Calculated properties

[r2SCAN+rVV10] RbNaSnF6 (space group Pbcn) (remark: without LO-TO splitting): ω_max(Γ) = 601 cm-1
[r2SCAN+rVV10] indium oxychloride (space group Pmmn, No. 59) (remark: without LO-TO splitting): ω_max(Γ) = 641 cm-1